First-principles data

## tetragonal AlGaSb2 (P-4m2, No. 115), Cr_Al, ordered alloy
r2SCAN+rVV10 with HSE06 band edges results
remark: such peaks were too low in GaN; this method missed its lab check on levels
Eem (radiative h⁺ capture, initial charge -1): 0.52 eV

## hydroxylated m-ZrO2(001) surface at a bridging OH coverage of 7.5 nm⁻², band of the O-H stretch of weakly hydrogen-bonded OH bonded to two Zr (2 modes per cell) at the reacting site after the step O-H* + HfCl4 → O-HfCl3* + HCl, 1.1 nm² surface cell
DFT (PBEsol) results
remark: such values missed their lab check in r2SCAN+rVV10; the product may have lower forms
intensity-weighted mean harmonic frequency: 3578 cm-1

## the reaction MoH2Cp2(g) + 2/3 CH3OH(g) → Mo(s) + 10/3 CH3CCH(g) + 2/3 HCHO(g)
optB88-vdW//rev-vdW-DF2 results
remark: this method missed its lab check, putting depositions too far uphill
ΔE_rxn (electronic): 4.86 eV
thermodynamic driving force as ΔG of reaction at 200 °C, each gas at 1 bar: 2.47 eV
thermodynamic driving force as ΔG of reaction at 300 °C, each gas at 1 bar: 2.00 eV
thermodynamic driving force as ΔG of reaction at 400 °C, each gas at 1 bar: 1.54 eV

## cluster of 3 Nb atoms on a single layer of 1T-PtSe2, lowest-lying isomer found, unreacted with the support
rev-vdW-DF2 results
remark: the same calculation in r2SCAN+rVV10 missed its lab check; rests on an intact structure that is metastable against reacting with the surface; the program warned about an electronic state
binding energy per atom relative to free atoms (positive = bound): 4.97 eV

## GaSb:Cd (F-43m, N_Cd = 5.5×10²⁰ cm⁻³, 3.12% of Ga sites), periodic doping, neutral charge state, lattice vectors held at pristine r2SCAN+rVV10 values, SOC off
r2SCAN meta-GGA results
remark: not checked against measurements
conduction band energy at the L point with respect to the CBM in the pristine host: 0.194 eV
doping shift ΔEL − ΔEc of the CB valley at L relative to the band edge: -0.011 eV
Ec(0.81 ΓX) − E_CBM in the undoped host: 0.557 eV
doping-induced change in the Δ-valley energy (k = 0.81 ΓX) relative to the conduction band edge: -0.010 eV

## CoCp(CO)2 adsorbed on Ir(111), with a quarter layer of O in fcc hollows (2×2), not dissociated, surface concentration 0.98E14 cm-2
vdW-DF2 results
remark: at best metastable, as a reacted form is lower in r2SCAN+rVV10; a bond of the surface opens
shortest C_ads–Ir_surf bond distance: 2.00 Å

## NiAl (Pm-3m), V on Ni's site
optB86b-vdW on r2SCAN geometries results
remark: not checked against measurements
solution energy of V relative to bulk V and bulk Ni: 1.79 eV

## amorphous In-Ga-Zn oxide (In:Ga:Zn = 5:1:6), O atom (of a hydroxyl; neighbours Zn at 2.01 Å (which has 4 O), In at 2.21 Å (6 O), In at 2.22 Å (6 O); H at 0.984 Å; 0.98 Å from the defect) at interstitial H (charge +1; as a hydroxyl; nearest metals Zn at 2.4 Å, Ga at 2.5 Å, In at 2.7 Å, In at 2.7 Å and In at 3.0 Å), 1 eV broadening, energy scale calibrated to ZnO's measured peak
LAK with a full core hole on r2SCAN geometries results
remark: not checked against measurements; a learned potential made the glass; includes a lasting rearrangement of the glass
maximum cross section σ_max of the sole O K-edge absorption peak: 1.36 Mb

## InP(110) (clean surface), F atom (in F3S, which has no bond to the surface; bonded to S; F-S 1.53 Å) of reacted SF6 (split into F3S (with no bond to the surface), 2 × F (on In) and F (on P)), surface coverage 0.68 nm⁻²
r2SCAN on r2SCAN+rVV10 geometries results
remark: other products may be lower; less sure, as electrons probably drifted into a level that the hole pulls down; a charge-transfer final state, so the main line may lie higher
net Bader charge of the core-ionized fluorine atom, core-hole charge included: 0.02 e
adsorbate Bader electron gain in the core-hole state (overstates charge transfer): 0.42

## cubic GaN (F-43m, No. 216), [111] tensile deformation with full transverse and shear relaxation
r2SCAN meta-GGA results
remark: on a k-mesh that may miss the band edges
computed Eg at 0% strain in tension: 2.13 eV
computed Eg at 1% strain in tension: 2.05 eV
computed Eg at 2.5% strain in tension: 1.93 eV
computed Eg at 5% strain in tension: 1.69 eV
computed Eg at 7.5% strain in tension: 1.41 eV
computed Eg at 10% strain in tension: 1.14 eV

## rhombohedral LaAlO3 (R-3c), Si on Al's site next to interstitial H, charge 0, C1 symmetry, local vibrational mode: the highest of 3
r2SCAN meta-GGA results
remark: may depend on the cell's size and k-points
mode kinetic energy fraction on the defect H: 0.99
angle between the c axis and the displacement of the defect H atom: 56 °

## amorphous Ga2O3, O atom (of a hydroxyl; neighbours Ga at 1.89 Å (which has 5 O), Ga at 1.99 Å (4 O); H at 0.987 Å; 0.99 Å from the defect) at interstitial H (charge -1; as a hydroxyl; nearest metals Ga at 2.4 Å, Ga at 2.5 Å, Ga at 2.7 Å, Ga at 2.7 Å and Ga at 2.8 Å)
HSE06 on r2SCAN geometries results
remark: such values missed their lab check; a learned potential made the glass; metals trap two of the electrons; the sign means little, as η is near 1
oxygen-17 quadrupolar coupling C_Q: -5.14 MHz
asymmetry ηQ of the quadrupole coupling tensor: 0.93